| crystal | symmetry | case | method | remark | result |
|---|---|---|---|---|---|
| cubic BaPdF$_6$ | Fm-3m | - | PBEsol | doubtful | orientationally averaged effective hole mass (harmonic average) 7.084 m_0 |
| rhombohedral PbHg$_2$ZnTe$_4$ | R3m | - | r2SCAN | - | orientationally averaged effective hole mass (harmonic average) 0.464 m_0 |
| SrAg2SiS3Se | P1 | - | r2SCAN | - | orientationally averaged effective hole mass (harmonic average) 0.408 m_0 |
| Li2PbBr4 | C2/m | - | rev-vdW-DF2 | - | orientationally averaged effective hole mass (harmonic average) 0.805 m_0 |
| CsNaCdS2 | P3m1 | - | HLE17 | doubtful | orientationally averaged effective hole mass (harmonic average) 1.567 m_0 |
| monoclinic RbNaCdO$_2$ | C2/m | - | r2SCAN | doubtful | orientationally averaged effective hole mass (harmonic average) 1.213 m_0 |
| TiSiO4 | Cmmm | - | r2SCAN | - | orientationally averaged effective hole mass (harmonic average) 1.759 m_0 |
| LiAg3O2 | Amm2 | - | HISS | - | orientationally averaged effective hole mass (harmonic average) 0.691 m_0; maximum zone-centre vibrational frequency of the computational cell 596.3 cm⁻¹ |
| NaPtPS2O2 | Ima2 | - | PBEsol | - | orientationally averaged effective hole mass (harmonic average) 2.412 m_0; Hill-averaged shear modulus G$_H$ 9.77 GPa; aggregate Young's modulus Y (VRH) 25.39 GPa; maximum zone-centre vibrational frequency of the computational cell 1008 cm⁻¹; ν$_{VRH}$ 0.300; v$_L$ (polycrystal) 3.029 km s⁻¹ |
| orthorhombic Bi$_2$SO$_6$ | Ccce | - | PBEsol | doubtful: two programs disagree under PBEsol | orientationally averaged effective hole mass (harmonic average) 1.709 m_0 |
| orthorhombic AgGaTeS | I2$_1$2$_1$2$_1$ | - | LDA | doubtful | orientationally averaged effective hole mass (harmonic average) 0.158 m_0 |
| trigonal SrHgAsH | P3m1 | - | revTPSS | - | orientationally averaged effective hole mass (harmonic average) 0.350 m_0 |
| rhombohedral ScAuS$_2$ | R-3m | - | vdW-DF3-opt1 | - | orientationally averaged effective hole mass (harmonic average) 0.396 m_0 |
| Sr2Li2AsPO8 | Amm2 | - | r2SCAN | - | orientationally averaged effective hole mass (harmonic average) 2.708 m_0 |
| CdPbTeO6 | P312 | - | r2SCAN | doubtful | orientationally averaged effective hole mass (harmonic average) 1.424 m_0 |
| Mg2AgInTe4 | I-42m | - | LDA | - | orientationally averaged effective hole mass (harmonic average) 0.227 m_0 |
| orthorhombic ordered Mg$_{0.5}$Hg$_{0.5}$Te | Pmn2$_1$ | - | r2SCAN | doubtful | orientationally averaged effective hole mass (harmonic average) 0.147 m_0 |
| alpha-Li$_2$O | - | +4.5% [111] uniaxial strain | LDA | - | orientationally averaged effective hole mass (harmonic average) 1.384 m_0; strain energy 6.935 meV/atom; longitudinal stress in uniaxial tension (+) or compression (−) 6.196 GPa |
| rhombohedral SnZnSe$_2$ | R3m | - | EV93 | - | orientationally averaged effective hole mass (harmonic average) 0.404 m_0 |
| triclinic Al$_2$Ge$_4$O$_{11}$ | P-1 | - | r2SCAN+D3(BJ) | - | orientationally averaged effective hole mass (harmonic average) 3.292 m_0; Hill-averaged shear modulus G$_H$ 35.35 GPa; aggregate Young's modulus Y (VRH) 86.40 GPa; ν$_{VRH}$ 0.222 |
| In2S2Se | Immm | - | rev-vdW-DF2 | doubtful: the gap is so narrow that the bands may be inverted | orientationally averaged effective hole mass (harmonic average) 1.051 m_0 |
| cubic SrCaSn | F-43m | - | r2SCAN | doubtful | orientationally averaged effective hole mass (harmonic average) 0.579 m_0 |
| monoclinic ZrPt$_2$Se$_5$Te | Cm | - | optB88-vdW | - | orientationally averaged effective hole mass (harmonic average) 0.677 m_0 |
| Mg2ZnN2 | C2/m | - | optB86b-vdW | doubtful | orientationally averaged effective hole mass (harmonic average) 0.453 m_0 |